Simulation summary

r2SCAN predicts that C trapped at a vacancy of N in Ta4N3 in I4/mmm (the lowest of the inequivalent N sites, C next to 6 Ta) (remark: not checked against measurements) has a binding energy of interstitial C to the vacancy (positive if they attract, without zero-point energy) of 0.64 eV and a binding energy of interstitial C to the vacancy (positive if they attract, with zero-point energy) of 0.62 eV. r²SCAN+rVV10 on rescaled r²SCAN geometries gives one C atom captured by the N monovacancy in V$_{2}$N in #162 (lowest in energy of the symmetry-distinct N sites, C–V coordination number 6) (remark: not checked against measurements; the lowest interstitial has a host atom off its site, which may take a high barrier to reach; in the undisturbed crystal it would dissolve less, bind to vacancies more strongly and perhaps move faster) a binding energy of interstitial C to the vacancy (positive if they attract, without zero-point energy) of 2.23 eV and a binding energy of interstitial C to the vacancy (positive if they attract, with zero-point energy from r2SCAN) of 2.23 eV. r²SCAN+rVV10 on rescaled r²SCAN geometries predicts that one C atom captured by the N monovacancy in MoN in #62 (nearest neighbors of C: 6 Mo) (remark: not checked against measurements) has a binding energy of interstitial C to the vacancy (positive if they attract, without zero-point energy) of 4.59 eV and a binding energy of interstitial C to the vacancy (positive if they attract, with zero-point energy from r2SCAN) of 4.59 eV.